{"compound": "pyrochlore ytterbium stannate", "method": "HSE06", "electronic permittivity": 3.88, "refractive index": 1.97, "birefringence": 0.000, "reflectance below the gap": 0.107, "electronic polarisability [Å³ per formula unit]": 16.1}
{"compound": "lanthanum oxyselenide (La2O2Se)", "space_group": "P-3m1, #164", "method": "r2SCAN", "strongest Raman line [cm-1]": 332, "strongest Raman line percent of area": 46, "strongest Raman line efficiency [×10⁻⁹ per cm per sr]": 280, "total Raman efficiency [×10⁻⁹ per cm per sr]": 600, "mean electronic permittivity": 5.16}